Relaxed structures from a DFT study of Ni(Me-amd)2 adsorbed on Al/Ni-terminated NiAl(110) precovered with 2.4 Me-amd per nm²

They can include metastable forms and reference structures, such as a clean host or a free molecule. Learned potentials proposed many of the starting structures, and made any amorphous part.

A slab (Al56C24H54N12Ni57), relaxed in rev-vdW-DF2 with the first 56 atoms held:
203
Lattice="14.112 0 0 -4.704 11.6418 0 0 0 30" pbc="T T F"
Ni 0 0 6
Ni 7.056 0 6
Al 4.704 0.832 6
Al 11.76 0.832 6
Ni 2.352 1.663 6
Ni 9.408 1.663 6
Al 0 2.495 6
Al 7.056 2.495 6
Ni 4.704 3.326 6
Ni 11.76 3.326 6
Al 2.352 4.158 6
Al 9.408 4.158 6
Ni 0 4.989 6
Ni 7.056 4.989 6
Al -2.352 5.821 6
Al 4.704 5.821 6
Ni 2.352 6.652 6
Ni 9.408 6.652 6
Al 0 7.484 6
Al 7.056 7.484 6
Ni -2.352 8.316 6
Ni 4.704 8.316 6
Al 2.352 9.147 6
Al 9.408 9.147 6
Ni 0 9.979 6
Ni 7.056 9.979 6
Al -2.352 10.81 6
Al 4.704 10.81 6
Ni 3.528 0 8.037
Ni 10.584 0 8.037
Al 1.176 0.832 8.037
Al 8.232 0.832 8.037
Ni 5.88 1.663 8.037
Ni 12.936 1.663 8.037
Al 3.528 2.495 8.037
Al 10.584 2.495 8.037
Ni 1.176 3.326 8.037
Ni 8.232 3.326 8.037
Al -1.176 4.158 8.037
Al 5.88 4.158 8.037
Ni 3.528 4.989 8.037
Ni 10.584 4.989 8.037
Al 1.176 5.821 8.037
Al 8.232 5.821 8.037
Ni -1.176 6.652 8.037
Ni 5.88 6.652 8.037
Al 3.528 7.484 8.037
Al 10.584 7.484 8.037
Ni 1.176 8.316 8.037
Ni 8.232 8.316 8.037
Al -1.176 9.147 8.037
Al 5.88 9.147 8.037
Ni -3.528 9.979 8.037
Ni 3.528 9.979 8.037
Al 1.176 10.81 8.037
Al 8.232 10.81 8.037
Al 4.708 0.84 10.017
Al 11.746 0.822 10.027
Ni 9.426 1.696 10.038
Al 7.051 2.491 10.017
Ni 11.716 3.311 10.05
Ni -0.005 4.987 10.017
Al 4.703 5.808 10.019
Al 11.71 5.801 10.046
Al 0.043 7.501 10.046
Al 7.061 7.504 10.011
Ni -2.345 8.316 9.994
Al 4.703 10.806 10.013
Ni 2.325 11.605 10.033
Ni 2.402 1.69 10.12
Al 0.039 2.502 10.059
Ni 4.7 3.333 10.081
Al 2.328 4.128 10.097
Al 9.431 4.189 10.114
Ni 7.067 4.992 10.128
Ni 9.364 6.644 10.09
Ni 2.395 6.669 10.071
Ni 4.694 8.317 10.115
Al 2.332 9.118 10.11
Al 9.443 9.184 10.082
Ni 0.045 9.995 10.053
Ni 7.058 9.98 10.069
Al -2.394 10.807 10.065
Ni 9.35 11.618 10.125
Ni 5.892 6.692 11.848
Ni 5.857 1.656 11.918
Ni 12.87 1.693 11.888
Ni 8.199 3.3 11.905
Ni 3.576 4.971 11.947
Ni -1.181 6.645 11.871
Ni 8.194 8.371 11.907
Ni 3.575 9.984 11.913
Ni -1.107 11.626 11.892
Ni 5.874 11.609 11.914
Al 1.176 0.833 12.046
Al 8.219 0.819 12.034
Al -1.211 4.16 12.002
Al 1.205 5.8 12.013
Al 10.588 7.508 12.004
Al -1.163 9.158 11.985
Ni 1.105 3.339 12.209
Ni 10.606 5.006 12.202
Ni 1.158 8.288 12.169
Ni -3.499 9.978 12.225
Al 5.927 4.12 12.3
Al 10.528 2.429 12.36
Al 3.514 2.452 12.449
Al 8.216 5.876 12.395
Al 3.536 7.419 12.412
Al 5.841 9.123 12.433
Al 1.232 10.85 12.385
Al 8.217 10.872 12.438
Ni 5.067 5.748 13.902
H -0.777 7.039 14.038
N 0.789 8.403 14.133
N 1.052 3.422 14.215
N 10.768 4.883 14.198
N -3.466 9.953 14.237
N 2.981 2.149 14.342
N 10.183 2.657 14.28
N 6.336 4.348 14.328
H -0.625 4.681 14.268
N 7.853 6.143 14.321
H 11.229 6.907 14.317
H 8.944 7.937 14.3
H -1.667 8.902 14.314
N 1.515 10.569 14.317
N 8.719 11.224 14.325
H 4.176 0.442 14.404
H 9.273 0.801 14.406
H 12.246 1.302 14.382
N 3.891 7.234 14.442
N 5.345 9.063 14.406
H 6.147 10.96 14.439
H 7.008 0.827 14.512
H 5.598 2.42 14.465
H 2.491 5.692 14.617
H 0.686 6.388 14.737
C 0.068 7.289 14.707
C 1.964 2.798 14.944
C 10.501 3.799 14.906
C -0.059 4.023 14.942
C 1.118 9.432 14.901
C 9.721 10.573 14.948
C 6.92 5.409 14.983
C 11.156 6.04 14.98
C 8.253 7.391 14.962
C -2.396 9.336 15.004
C 12.84 0.687 15.074
C 3.582 1.056 15.098
C 9.56 1.621 15.078
H 7.386 8.047 15.128
C 4.663 8.156 15.098
C 5.876 3.233 15.15
C 5.903 10.169 15.161
C 2.094 11.602 15.151
H -0.763 3.261 15.317
C 3.054 6.361 15.284
H 2.805 0.404 15.528
H -0.483 1.327 15.497
H -1.973 5.916 15.468
H 8.652 1.988 15.585
H -1.856 10.07 15.627
H 3.047 11.277 15.605
H -0.338 7.481 15.714
H -2.746 8.528 15.67
H 6.836 9.898 15.688
H 10.231 1.193 15.842
H 6.691 2.874 15.802
H 4.995 3.473 15.771
H 0.26 4.638 15.803
H 10.427 6.267 15.771
H 12.185 0.37 15.907
H 4.242 1.388 15.921
H 2.356 6.946 15.904
H 8.757 7.234 15.933
H 5.187 10.578 15.892
H 6.128 0.296 15.962
H 3.652 5.716 15.957
C 10.574 3.842 16.419
C 1.041 9.387 16.414
C 1.87 2.816 16.457
C 6.829 5.484 16.492
C 9.785 10.564 16.462
C 4.66 8.211 16.606
H 11.49 4.352 16.749
H 0.955 2.32 16.823
H 1.827 3.856 16.816
H 9.726 4.405 16.843
H 0.955 8.372 16.812
H 10.001 9.549 16.828
H 0.178 9.972 16.777
H -3.527 11.218 16.847
H 2.731 2.334 16.929
H 10.567 2.841 16.861
H 5.873 5.092 16.862
H 6.939 6.511 16.854
H 1.936 9.845 16.854
H 8.84 10.893 16.909
H 7.632 4.882 16.959
H 5.636 8.534 16.992
H 3.913 8.939 16.968
H 4.417 7.243 17.055

A slab (Al56C24H54N12Ni57), relaxed in rev-vdW-DF2 with the first 56 atoms held:
203
Lattice="14.112 0 0 -4.704 11.6418 0 0 0 30" pbc="T T F"
Ni 0 0 6
Ni 7.056 0 6
Al 4.704 0.832 6
Al 11.76 0.832 6
Ni 2.352 1.663 6
Ni 9.408 1.663 6
Al 0 2.495 6
Al 7.056 2.495 6
Ni 4.704 3.326 6
Ni 11.76 3.326 6
Al 2.352 4.158 6
Al 9.408 4.158 6
Ni 0 4.989 6
Ni 7.056 4.989 6
Al -2.352 5.821 6
Al 4.704 5.821 6
Ni 2.352 6.652 6
Ni 9.408 6.652 6
Al 0 7.484 6
Al 7.056 7.484 6
Ni -2.352 8.316 6
Ni 4.704 8.316 6
Al 2.352 9.147 6
Al 9.408 9.147 6
Ni 0 9.979 6
Ni 7.056 9.979 6
Al -2.352 10.81 6
Al 4.704 10.81 6
Ni 3.528 0 8.037
Ni 10.584 0 8.037
Al 1.176 0.832 8.037
Al 8.232 0.832 8.037
Ni 5.88 1.663 8.037
Ni 12.936 1.663 8.037
Al 3.528 2.495 8.037
Al 10.584 2.495 8.037
Ni 1.176 3.326 8.037
Ni 8.232 3.326 8.037
Al -1.176 4.158 8.037
Al 5.88 4.158 8.037
Ni 3.528 4.989 8.037
Ni 10.584 4.989 8.037
Al 1.176 5.821 8.037
Al 8.232 5.821 8.037
Ni -1.176 6.652 8.037
Ni 5.88 6.652 8.037
Al 3.528 7.484 8.037
Al 10.584 7.484 8.037
Ni 1.176 8.316 8.037
Ni 8.232 8.316 8.037
Al -1.176 9.147 8.037
Al 5.88 9.147 8.037
Ni -3.528 9.979 8.037
Ni 3.528 9.979 8.037
Al 1.176 10.81 8.037
Al 8.232 10.81 8.037
Ni 7.045 0.009 10.034
Al 4.709 0.844 10.031
Ni 4.747 3.368 10.046
Al 2.31 4.149 10.045
Al -2.355 5.836 10.041
Al 4.742 5.838 10.037
Al 7.062 7.477 10.027
Ni -2.361 8.299 10.015
Al 9.4 9.133 10.019
Ni 0.027 9.992 10.043
Ni 7.032 9.971 10.018
Al -2.357 10.791 10.03
Al 4.709 10.81 9.966
Ni 0.008 0.034 10.092
Al 11.785 0.85 10.057
Ni 2.262 1.628 10.067
Ni 9.354 1.639 10.051
Al 7.056 2.498 10.106
Ni 11.797 3.347 10.076
Al 9.382 4.134 10.057
Ni -0.025 4.98 10.104
Ni 7.097 4.976 10.143
Ni 9.394 6.638 10.143
Ni 2.405 6.684 10.082
Al 0.052 7.527 10.092
Ni 4.724 8.299 10.062
Al 2.328 9.133 10.084
Al -0.019 2.506 10.189
Ni 3.739 9.842 11.829
Al 3.503 2.476 11.93
Ni 3.56 5.004 11.878
Ni 10.572 4.991 11.898
Ni -1.203 6.695 11.92
Ni 8.19 8.3 11.918
Ni -3.567 9.939 11.912
Ni -1.195 11.634 11.914
Ni 5.845 11.584 11.883
Ni 5.826 1.668 12.011
Al 10.562 2.454 11.997
Al 1.176 5.895 12.031
Ni 5.962 6.665 11.963
Al 8.216 10.751 12.044
Ni 8.279 3.289 12.109
Al -1.213 9.152 12.078
Al 1.126 10.885 12.146
Al 8.204 0.639 12.204
Ni 12.823 1.668 12.186
Ni 1.244 3.347 12.163
Al 1.156 0.789 12.316
Al -1.203 4.226 12.323
Al 5.857 4.187 12.259
Ni 1.304 8.392 12.292
Al 3.635 7.415 12.437
Al 8.266 5.831 12.518
Al 10.565 7.484 12.477
Al 5.904 9.147 12.639
Ni 2.715 10.176 13.815
N 5.846 2.911 13.886
N 8.151 2.846 14.03
N 1.431 3.237 14.141
H 3.795 3.249 14.073
N 1.406 0.936 14.234
N 12.533 1.837 14.164
H 7.134 11.515 14.215
N -1.403 4.137 14.253
H -1.444 6.201 14.349
H 7.752 8.295 14.264
H 10.113 3.429 14.396
H 0.985 5.274 14.354
N 3.454 7.267 14.401
N 1.544 8.559 14.399
H -3.581 10.542 14.385
N 8.504 5.951 14.511
H 5.409 6.647 14.488
N 10.326 7.405 14.471
C 6.98 2.644 14.597
H -2.316 8.859 14.585
N 6.01 9.384 14.609
H -0.187 9.72 14.577
C 4.608 2.781 14.65
H 6.653 5.023 14.745
H 4.339 1.725 14.83
C 1.554 2.118 14.846
C 9.358 2.761 14.841
C 1.584 4.494 14.85
H 2.628 4.845 14.835
C 12.242 0.622 14.908
H 9.759 1.732 14.854
C 12.594 2.955 14.875
C -1.509 5.346 15.043
C 2.38 7.71 15.042
C -3.17 11.357 15
C 9.452 6.655 15.143
C 0.342 8.937 15.138
C 7.3 8.883 15.077
C 4.538 6.675 15.157
H -2.115 11.098 15.22
H -0.332 8.077 15.254
C -2.907 8.241 15.269
H 8.028 9.676 15.33
N 3.945 10.268 15.346
H 13.142 0.207 15.392
C 7.459 5.415 15.371
H 4.336 5.634 15.477
H 4.647 3.323 15.612
H 11.637 5.407 15.57
C 5.211 9.924 15.558
H 11.47 0.771 15.682
H -0.704 5.452 15.793
H 9.206 3.093 15.883
H 1.231 4.449 15.893
H -2.204 7.659 15.889
H -3.471 8.911 15.941
C 6.833 2.17 16.016
H 7.819 4.607 16.026
H 7.024 6.191 16.024
H 4.797 7.272 16.049
H 7.184 8.224 15.954
H -3.726 11.383 15.955
H 6.129 1.326 16.054
H 0.57 9.339 16.143
H 2.139 10.889 16.193
C 1.916 2.118 16.32
H 7.784 1.84 16.437
C 12.49 2.942 16.387
H 2.606 1.291 16.537
H 1.051 6.929 16.545
C 2.089 7.284 16.46
C 3.176 10.7 16.505
H 2.403 3.046 16.634
H 6.423 2.961 16.666
H 11.46 3.166 16.717
C 9.506 6.613 16.659
H 12.775 1.975 16.815
H -0.974 3.714 16.824
H 2.756 6.479 16.784
H 1.027 1.969 16.954
H 9.225 5.621 17.034
H 10.504 6.848 17.039
C 5.778 10.111 16.959
H 6.868 10.194 16.959
H 3.551 11.634 16.959
H 8.804 7.339 17.104
H 2.193 8.122 17.167
H 3.154 9.943 17.311
H 5.375 11.014 17.434
H 5.509 9.259 17.609

A slab (Al56C24H54N12Ni57), relaxed in rev-vdW-DF2 with the first 56 atoms held:
203
Lattice="14.112 0 0 -4.704 11.6418 0 0 0 30" pbc="T T F"
Ni 0 0 6
Ni 7.056 0 6
Al 4.704 0.832 6
Al 11.76 0.832 6
Ni 2.352 1.663 6
Ni 9.408 1.663 6
Al 0 2.495 6
Al 7.056 2.495 6
Ni 4.704 3.326 6
Ni 11.76 3.326 6
Al 2.352 4.158 6
Al 9.408 4.158 6
Ni 0 4.989 6
Ni 7.056 4.989 6
Al -2.352 5.821 6
Al 4.704 5.821 6
Ni 2.352 6.652 6
Ni 9.408 6.652 6
Al 0 7.484 6
Al 7.056 7.484 6
Ni -2.352 8.316 6
Ni 4.704 8.316 6
Al 2.352 9.147 6
Al 9.408 9.147 6
Ni 0 9.979 6
Ni 7.056 9.979 6
Al -2.352 10.81 6
Al 4.704 10.81 6
Ni 3.528 0 8.037
Ni 10.584 0 8.037
Al 1.176 0.832 8.037
Al 8.232 0.832 8.037
Ni 5.88 1.663 8.037
Ni 12.936 1.663 8.037
Al 3.528 2.495 8.037
Al 10.584 2.495 8.037
Ni 1.176 3.326 8.037
Ni 8.232 3.326 8.037
Al -1.176 4.158 8.037
Al 5.88 4.158 8.037
Ni 3.528 4.989 8.037
Ni 10.584 4.989 8.037
Al 1.176 5.821 8.037
Al 8.232 5.821 8.037
Ni -1.176 6.652 8.037
Ni 5.88 6.652 8.037
Al 3.528 7.484 8.037
Al 10.584 7.484 8.037
Ni 1.176 8.316 8.037
Ni 8.232 8.316 8.037
Al -1.176 9.147 8.037
Al 5.88 9.147 8.037
Ni -3.528 9.979 8.037
Ni 3.528 9.979 8.037
Al 1.176 10.81 8.037
Al 8.232 10.81 8.037
Al 4.699 0.841 9.991
Al 11.749 0.817 10.023
Ni 2.331 1.649 10.017
Al 7.05 2.494 10.024
Al 2.358 4.155 10.03
Al 0.006 7.488 10.02
Ni -2.332 8.325 9.99
Ni 4.7 8.306 10.027
Al 9.411 9.141 9.996
Al 2.367 9.15 10.024
Ni 7.08 9.983 10.032
Al -2.348 10.81 10.031
Al 4.708 10.808 10.005
Ni 2.325 11.617 10.023
Ni 9.431 1.683 10.059
Al -0.002 2.505 10.059
Ni 4.732 3.349 10.053
Al 9.422 4.171 10.124
Al 4.693 5.818 10.059
Al 11.74 5.802 10.091
Ni 2.348 6.641 10.078
Ni 9.391 6.619 10.101
Al 7.058 7.48 10.051
Ni 0.008 9.985 10.129
Ni 9.401 11.64 10.128
Ni 11.746 3.334 10.157
Ni 0.004 5 10.171
Ni 7.044 4.988 10.181
Ni 3.551 0.04 11.869
Ni 5.833 1.621 11.895
Ni 12.882 1.623 11.893
Ni 1.241 3.307 11.928
Ni 8.145 3.295 11.923
Ni -1.161 6.753 11.905
Ni 1.186 8.342 11.882
Ni 8.273 8.377 11.914
Ni -3.536 9.972 11.869
Ni 3.555 9.995 11.91
Ni 5.873 11.605 11.915
Al 8.198 0.807 12.047
Ni 3.481 4.954 11.992
Ni 5.848 6.673 11.956
Al 10.605 7.548 12.049
Al 3.536 2.495 12.102
Al 5.895 9.149 12.136
Ni 10.615 4.996 12.167
Al 3.512 7.545 12.2
Al 10.537 2.443 12.314
Al -1.115 4.148 12.293
Al 1.184 5.861 12.349
Al 1.185 0.812 12.371
Al 5.832 4.173 12.428
Al 8.196 5.87 12.357
Al -1.175 9.214 12.414
Al 1.184 10.812 12.394
Al 8.246 10.823 12.467
Ni 4.454 6.097 13.814
N 10.641 4.888 14.138
H 5.985 1.884 14.228
H 12.89 2.03 14.213
N 10.183 2.63 14.223
N -0.523 4.002 14.179
N 1.171 0.508 14.339
N 6.6 3.881 14.257
N 7.718 5.906 14.289
N 0.691 5.964 14.258
H 1.364 7.937 14.272
H 8.272 7.92 14.304
N 1.078 10.543 14.342
H 10.051 0.558 14.386
H 3.139 1.212 14.359
H -2.077 6.419 14.406
N -1.066 9.634 14.366
N 8.546 10.995 14.428
H 3.081 11.136 14.408
H -3.089 9.124 14.468
H 10.356 6.924 14.619
H 6.728 9.97 14.659
C 10.315 3.815 14.845
C 11.06 6.099 14.814
C -0.873 2.8 14.923
C 7.138 4.902 14.948
C 0.044 4.99 14.889
C 9.953 1.446 15.034
C 6.21 2.668 14.973
C 1.037 7.173 14.998
C 7.857 7.175 15.006
C 0.013 10.095 15.014
C -4.529 11.584 15.038
C 2.307 1.066 15.067
C 2.313 10.751 15.095
H 3.233 4.125 15.232
C -2.236 9.262 15.153
C 7.514 10.417 15.284
H 6.875 7.545 15.352
H 8.945 1.417 15.486
H 2.081 2.05 15.521
H 0.001 2.406 15.456
H 0.164 7.57 15.536
H 2.711 9.803 15.496
H 7.024 2.288 15.612
H 5.308 2.809 15.593
H 12.44 2.972 15.658
N 4.034 6.002 15.652
H 1.875 7.01 15.69
H -2.08 8.318 15.709
H 10.693 1.352 15.849
H 2.684 0.396 15.855
H 11.166 5.994 15.906
H 8.545 7.103 15.869
H 7.907 9.623 15.939
H -2.522 10.037 15.877
H 7.031 11.171 15.926
H 2.194 11.476 15.92
C 3.452 4.751 16.11
N 4.679 8.164 16.122
C 10.077 3.861 16.34
C -0.086 4.968 16.394
C 6.981 4.981 16.443
C 4.182 7.028 16.54
C 0.077 10.094 16.527
H 4.988 10.192 16.473
H 9.2 3.25 16.59
H 6.074 5.576 16.638
C -4.539 11.63 16.552
H -1.144 4.895 16.688
H 2.508 4.888 16.664
H 9.893 4.874 16.704
H 0.419 4.081 16.807
H 4.127 4.171 16.776
H 13.344 0.456 16.903
H 10.922 3.441 16.909
H 6.849 3.995 16.9
H 7.822 5.488 16.927
H 0.347 5.855 16.864
H 0.977 9.559 16.865
H 0.162 11.126 16.908
H 1.001 0.553 16.969
C 4.817 9.268 17.046
H -0.792 9.625 16.993
H 9.589 10.615 16.98
H 5.685 9.152 17.731
H 3.928 9.454 17.685
C 3.769 6.776 17.983
H 2.67 6.77 18.087
H 4.123 5.795 18.334
H 4.165 7.543 18.658

A slab (Al56C24H54N12Ni57), relaxed in rev-vdW-DF2 with the first 56 atoms held:
203
Lattice="14.112 0 0 -4.704 11.6418 0 0 0 30" pbc="T T F"
Ni 0 0 6
Ni 7.056 0 6
Al 4.704 0.832 6
Al 11.76 0.832 6
Ni 2.352 1.663 6
Ni 9.408 1.663 6
Al 0 2.495 6
Al 7.056 2.495 6
Ni 4.704 3.326 6
Ni 11.76 3.326 6
Al 2.352 4.158 6
Al 9.408 4.158 6
Ni 0 4.989 6
Ni 7.056 4.989 6
Al -2.352 5.821 6
Al 4.704 5.821 6
Ni 2.352 6.652 6
Ni 9.408 6.652 6
Al 0 7.484 6
Al 7.056 7.484 6
Ni -2.352 8.316 6
Ni 4.704 8.316 6
Al 2.352 9.147 6
Al 9.408 9.147 6
Ni 0 9.979 6
Ni 7.056 9.979 6
Al -2.352 10.81 6
Al 4.704 10.81 6
Ni 3.528 0 8.037
Ni 10.584 0 8.037
Al 1.176 0.832 8.037
Al 8.232 0.832 8.037
Ni 5.88 1.663 8.037
Ni 12.936 1.663 8.037
Al 3.528 2.495 8.037
Al 10.584 2.495 8.037
Ni 1.176 3.326 8.037
Ni 8.232 3.326 8.037
Al -1.176 4.158 8.037
Al 5.88 4.158 8.037
Ni 3.528 4.989 8.037
Ni 10.584 4.989 8.037
Al 1.176 5.821 8.037
Al 8.232 5.821 8.037
Ni -1.176 6.652 8.037
Ni 5.88 6.652 8.037
Al 3.528 7.484 8.037
Al 10.584 7.484 8.037
Ni 1.176 8.316 8.037
Ni 8.232 8.316 8.037
Al -1.176 9.147 8.037
Al 5.88 9.147 8.037
Ni -3.528 9.979 8.037
Ni 3.528 9.979 8.037
Al 1.176 10.81 8.037
Al 8.232 10.81 8.037
Al 4.701 0.845 9.993
Al 11.748 0.817 10.022
Ni 2.332 1.653 10.019
Al 7.05 2.495 10.021
Ni 4.732 3.352 10.048
Al 2.361 4.16 10.031
Al 0.006 7.49 10.019
Ni -2.333 8.328 9.99
Ni 4.699 8.307 10.029
Al 9.409 9.142 9.995
Al 2.366 9.153 10.024
Ni 7.078 9.983 10.032
Al -2.349 10.813 10.031
Al 4.707 10.81 10.005
Ni 2.325 11.62 10.023
Ni 14.103 0.001 10.128
Ni 9.43 1.684 10.058
Al -0.001 2.508 10.061
Al 9.423 4.173 10.122
Al 4.693 5.82 10.058
Al 11.739 5.804 10.09
Ni 2.347 6.644 10.078
Ni 9.389 6.62 10.102
Al 7.056 7.479 10.054
Ni 0.006 9.989 10.128
Ni 11.746 3.336 10.155
Ni 0.005 5.003 10.171
Ni 7.044 4.989 10.181
Ni 3.551 0.047 11.866
Ni 5.838 1.633 11.897
Ni 12.878 1.627 11.892
Ni 1.245 3.317 11.927
Ni 8.146 3.297 11.916
Ni -1.162 6.756 11.903
Ni 1.182 8.347 11.882
Ni 8.271 8.379 11.914
Ni -3.539 9.974 11.867
Ni 3.553 10.001 11.91
Ni 5.872 11.607 11.915
Al 8.195 0.812 12.049
Ni 3.489 4.964 11.995
Ni 5.84 6.67 11.958
Al 10.603 7.55 12.047
Al 3.541 2.504 12.102
Al 5.894 9.151 12.139
Ni 10.613 5.001 12.166
Al 3.506 7.554 12.201
Al 10.536 2.446 12.313
Al -1.115 4.152 12.291
Al 1.185 5.867 12.35
Al 1.186 0.82 12.36
Al 5.836 4.171 12.444
Al 8.191 5.868 12.362
Al -1.178 9.217 12.408
Al 1.18 10.82 12.389
Al 8.248 10.829 12.463
Ni 4.445 6.126 13.824
N 10.646 4.891 14.137
H 12.897 2.032 14.209
N 10.175 2.637 14.22
N -0.521 4.006 14.178
N 1.183 0.522 14.327
H 3.16 1.203 14.344
H 5.972 1.911 14.274
N 6.559 3.915 14.291
N 7.71 5.923 14.293
N 0.691 5.969 14.259
H 1.356 7.945 14.272
H 8.303 7.927 14.297
N 1.063 10.556 14.337
H 10.015 0.567 14.386
H -2.077 6.43 14.385
N -1.078 9.64 14.358
N 8.561 11.008 14.421
H 3.063 11.158 14.407
H -3.101 9.132 14.46
H 10.358 6.922 14.646
H 6.739 9.99 14.659
C 10.313 3.821 14.843
C 11.072 6.1 14.815
C -0.87 2.804 14.919
C 0.047 4.993 14.888
C 9.92 1.457 15.031
C 6.163 2.708 15.014
C 7.114 4.935 14.965
C 1.026 7.182 14.998
C 7.864 7.197 14.998
C -0.001 10.104 15.007
C -4.516 11.601 15.029
C 2.323 1.081 15.05
C -2.249 9.27 15.146
C 2.295 10.772 15.093
H 3.255 4.241 15.318
H 6.884 7.589 15.326
C 7.526 10.441 15.28
H 8.906 1.444 15.47
H 2.107 2.078 15.483
H 0.002 2.414 15.458
H 0.146 7.577 15.527
H 2.696 9.826 15.496
H 5.239 2.847 15.602
H 6.96 2.349 15.685
H 12.437 2.972 15.651
N 4.061 6.132 15.672
H 1.858 7.026 15.698
H -2.094 8.327 15.702
H 2.687 0.422 15.854
H 10.649 1.355 15.855
H 11.21 5.985 15.902
H 8.537 7.12 15.873
H 7.917 9.651 15.942
H -2.533 10.046 15.868
H 7.046 11.202 15.914
H 2.17 11.498 15.915
N 4.698 8.312 16.083
C 3.488 4.892 16.174
C 10.072 3.865 16.337
C -0.069 4.96 16.394
H 4.958 10.355 16.381
C 0.178 0.012 16.543
C 6.969 5.042 16.46
C 4.209 7.184 16.53
C 0.063 10.101 16.52
H 9.17 3.288 16.578
H -1.118 4.828 16.7
H 9.929 4.882 16.71
H 2.551 5.043 16.738
H 6.131 5.731 16.653
H 0.49 4.102 16.798
H 4.174 4.333 16.846
H 13.355 0.477 16.892
H 10.897 3.404 16.904
H 6.737 4.08 16.927
H 7.86 5.465 16.937
H 0.32 5.869 16.861
H 0.967 9.573 16.858
H 0.139 11.132 16.904
H 1.011 0.584 16.957
C 4.828 9.44 16.979
H -0.803 9.623 16.985
H 9.608 10.641 16.977
H 5.717 9.364 17.641
H 3.952 9.618 17.637
C 3.804 6.967 17.982
H 2.705 6.94 18.091
H 4.181 6.005 18.359
H 4.186 7.76 18.632
